Computed values

When cubic Sr2HfSnO6 (space group Fm-3m) is calculated with DFT-r2SCAN, the electron effective mass is 0.36 m₀.

When monoclinic SnSSe (space group Cm) (under biaxial strain of +1% in the (001) plane) is calculated with DFT (LDA), the electron effective mass is 0.36 m₀.

We ran PBE+U on monoclinic CuInW2O8 (space group P2) (remark: doubtful) and found that its electron effective mass is 2.41 m₀.

We ran WC on trigonal GaY2N3 (space group P3m1) and found that its electron effective mass is 0.20 m₀.

We ran LAK on Ge3SnTi2O9 (space group P4/mmm) and found that its electron effective mass is 0.32 m₀.

When ZnSnO3 (space group R32) is calculated with DFT (LDA), the electron effective mass is 0.19 m₀.

We ran GLLB-SC on trigonal ZnHgSSe (space group P3m1) (pressurized to 1 GPa) and found that its electron effective mass is 0.08 m₀.

When LaScAl2O6 (space group R32) is calculated with PW91, the electron effective mass is 2.09 m₀.

When Mo4SSe7 (space group Pm) (+2.4% uniaxial strain along [100], other dimensions held) is calculated with GFN1-xTB (tight binding) (remark: doubtful: it relaxed to a cell whose proportions differ from the given one's by over 8%), the electron effective mass is 0.96 m₀.

We ran DFT-PBEsol on orthorhombic Pb2PTaO6 (space group Amm2) and found that its electron effective mass is 0.41 m₀.

When orthorhombic ordered Ge0.25Si0.75O2 (space group Cmmm) (under biaxial strain of +0.8% in the (001) plane) is calculated with DFT-PBE, the electron effective mass is 0.42 m₀.

When a sheet of Hf2TiSnS8 (+1.5% uniaxial strain in its plane, at right angles to a shortest lattice vector) is calculated with DFT-PBEsol (remark: doubtful: the differences between the cells may be largely numerical noise or rounding), the electron effective mass is 0.35 m₀.

When orthorhombic W2MoO9 (space group Cmmm) (-2.4% strain applied along the [010] axis) is calculated with DFT-PBE (remark: doubtful: the gap is so narrow that the bands may be inverted), the electron effective mass is 0.22 m₀.

We ran DFT (LDA) on orthorhombic YScGaN3 (space group Imm2) (pressurized to 10 GPa) and found that its electron effective mass is 0.32 m₀.

We ran DFT-PBEsol on monoclinic ordered Hf0.25Ti0.75O2 (space group P2) (under biaxial strain of +1% in the (001) plane) (remark: doubtful) and found that its electron effective mass is 3.26 m₀.

When a two-dimensional crystal of HfZrSiGeTe8 (uniaxial strain ε_xx = +1%, x ∥ shortest lattice vector) is calculated with optB88-vdW, the electron effective mass is 0.39 m₀.